{"compound": "Ge1 K2 Mn4 Se3", "space_group": "Amm2, no. 38", "method": "r2SCAN+rVV10", "energy of formation [eV per atom]": -0.81}
{"compound": "Heusler ScCu2Ga", "method": "PBE", "energy of formation [eV per atom]": -0.38}
{"compound": "LaNd3Ge2S2", "space_group": "I4/mmm", "method": "r2SCAN+rVV10", "energy of formation [eV per atom]": -1.75}
{"compound": "lithium manganese gallium fluoride (LiMnGaF7)", "space_group": "C2, no. 5", "method": "r2SCAN+U", "energy of formation [eV per atom]": -2.91}
{"compound": "F3 H1 Si1", "space_group": "R3m, no. 160", "method": "optB86b-vdW", "energy of formation [eV per atom]": -2.41}
{"compound": "NaCl-type ThGe", "method": "r2SCAN", "energy of formation [eV per atom]": -0.91}
{"compound": "thallium mercury telluride (Tl2Hg3Te4)", "space_group": "C2/c, no. 15", "method": "PBE", "energy of formation [eV per atom]": -0.20}
{"compound": "chromium manganese boride (Cr2MnB3)", "space_group": "Cmcm, no. 63", "method": "r2SCAN", "energy of formation [eV per atom]": -0.42}
{"compound": "calcium cobalt oxide (Ca2Co3O8)", "space_group": "R-3m, no. 166", "method": "r2SCAN", "energy of formation [eV per atom]": -1.82}
{"compound": "chromium tantalum vanadium oxide (CrTaV2O6)", "space_group": "R3, no. 146", "method": "HSE06", "energy of formation [eV per atom]": -2.63}
{"compound": "rubidium copper cadmium sulfide (RbCuCd3S4)", "space_group": "R3m, no. 160", "method": "r2SCAN", "energy of formation [eV per atom]": -0.81}
{"compound": "Sc-Zr-Co-Cu compound ScZrCoCu", "space_group": "F-43m, no. 216", "method": "PBE", "energy of formation [eV per atom]": -0.26}